Calculated properties

| formula | symmetry | case | theory | electron effective mass [m_e] |
|---|---|---|---|---|
| YScNb2O8 | P2 | -0.75% biaxial strain in the (001) plane | DFT (PBEsol) | 1.98 |
| monoclinic ordered Na0.5Li0.5IrO2 | #10 | (010) plane strained biaxially by -2.4% | DFT (PBE) | 1.04 |
| monoclinic SnBr4 | #14 | at 6 GPa | r2SCAN+D3(BJ) | 0.47 |
| cubic ordered Ge0.5Si0.5O2 | #216 | - | r2SCAN meta-GGA | 0.50 |
| trigonal Na2SeO3 | #150 | biaxially strained by +2.25% in the (0001) plane, cell otherwise fixed | DFT-LDA | 1.14 |
| TiSiO4 | Cmmm | - | DFT-LDA | 0.80 |
| monoclinic ordered Cd0.25Zn0.75O | #8 | - | RPBE | 0.10 |
| tetragonal PbSiS4 | #82 | at 1.5 GPa | GLLB-SC | 0.49 |
| rock-salt LiCl | - | (001) plane strained biaxially by +1% | DFT (PBE) | 0.46 |
| Ge3N4 | P31c | +3.6% uniaxial strain along [0001] | PBE+D3(BJ) | 0.25 |
| 2H-InCuO2 | #194 | at 3 GPa | LDA (VWN) | 0.47 |
| monoclinic HfCl4 | #13 | uniaxial [001] strain of +0.5% | GLLB-SC | 2.52 |